DFT results

With DFT (PBEsol), we obtain for Ta2O5 (Pmmn) (+1% uniaxial strain along [001]) a maximum zone-centre vibrational frequency of the computational cell of 989.5 cm^-1, a strain energy E<sub>s</sub> of 1.384 meV atom⁻¹ and a uniaxial stress (tension positive) of 3.101 GPa.
Calculations on SeO<sub>3</sub> (Pnna) with r2SCAN meta-GGA yield a maximum zone-centre vibrational frequency of the computational cell of 765.7 cm^-1.